DFT results

reactant complex (RC) for the ligand-exchange reaction GaF3 + SiH3N(CH3)2 → Ga(N(CH3)2)F2 + SiH3F in the gas phase, total electron spin 0 by ωB97X-D3(BJ) => d(Ga–F) for the bond broken by the reaction 1.77 Å, Ga-F Mayer bond order (bond broken by the reaction) 0.92, d(Si–N) for the bond broken by the reaction 1.80 Å, Si-N Mayer bond order (bond broken by the reaction) 0.89, Ga–N separation for the bond created by the reaction 2.03 Å, Mayer bond order for the gallium–nitrogen bond established in the course of the reaction 0.55
monoclinic IGZO (space group P2/m), (Al_Ga + O_i) complex, Ga and Zn ordered in rows, charge 0, Cs symmetry, local vibrational mode: the 2nd highest of 2, shared by the defect's O and Al by RPBE at r2SCAN's lattice (remark: its lab check passed, but had no case like this; may lie within the host's longitudinal optical band) => harmonic frequency 699 1/cm
clean β-Si3N4(0001) slab, surface Si atom (bonded to 3 N, and to S of the adsorbate; 0.3 Å below the adsorbate-free surface's top heavy atom) beside reacted EtSH (split into C2H5S (on N and Si) and H (on Si)), surface coverage 0.67 nm⁻² by HSE06 ΔSCF on r2SCAN+rVV10 geometries (remark: its lab check passed, but had no case like this; the surface is metastable, as it has a lower form; other products may be lower) => Si 2p3/2 core-level binding energy (CLBE, from the surface's pre-adsorption vacuum level, aligned to one measured peak) 106.99 eV, Si 2p3/2 CLS relative to the substrate component 0.18 eV
ZrO2:La (Pca2₁, 6.25% cation-site substitution, 1.56% of O sites vacant for charge balance), (111) film, +1% biaxial strain, Zr30La2O63 SQS cell, single domain, axis 1 = long axis, axis 3 ∥ P (fluorite reference) by r2SCAN+rVV10 (remark: not checked against measurements) => stress-form piezoelectric constant (e33) -1.55 C/m², stress-form piezoelectric constant (e31) -2.06 C/m², stress-form piezoelectric constant (e32) -2.06 C/m², stress-form piezoelectric constant (e15) -0.33 C/m², stress-form piezoelectric constant (e24) 0.69 C/m²
bare Co(0001), reaction [C4H7O]* + Ru(EtCp)2 → EtCp* + [C4H7O]Ru(EtCp)* (Ru(EtCp)2 = bis(ethylcyclopentadienyl)ruthenium) at a full inhibitor layer of butanal (bound by butanal → C4H7O* + ½ H2; 6.1 per nm²), less one molecule per cell,, 1.47 nm² cell, gas at 10 Pa by transition-state theory on rev-vdW-DF2//r2SCAN+rVV10 (remark: not checked against measurements; a structure isn't fully relaxed; from a constrained structure, not a true saddle; the final products' energy is unknown; the reference layer relaxed to a lower form; with estimated vibrations) => log10 of the site-normalised net rate (s⁻¹) at 150 °C, parallel reactions not considered -68.9, log10 of the site-normalised net rate (s⁻¹) at 250 °C, parallel reactions not considered -56.0, log10 of the site-normalised net rate (s⁻¹) at 350 °C, parallel reactions not considered -47.2
SrF2(111), reaction Sr* + F* + Zn(C2H5)2(g) → Sr(C2H5)* + ZnF(C2H5)(g) at a top Sr atom (originally bonded to 7 F), lateral cell area of 1.29 nm² by RPBE//r2SCAN+rVV10 (remark: not checked against measurements) => ligand uptake energy (negative = exothermic) 2.26 eV
loss of NSi2H6 from gas-phase BCl2(NSi2H6)⁺ to form BCl2⁺ by ωB97M-V//ωB97X-D3(BJ) (remark: not checked against measurements) => ΔE of dissociation at 0 K 3.37 eV
CaPtIn2 (space group Cmcm), r2SCAN structure, axes a < c < b by HSE06 + Boltzmann transport with a constant mean free path (remark: the same calculation in r2SCAN missed its lab check) => effective carrier density derived from the magnitude of the averaged Hall coefficient at 295 K 16.7 ×10²² cm⁻³, μ_H/λ at 295 K (mean free path λ in nm) 0.243 cm²/Vs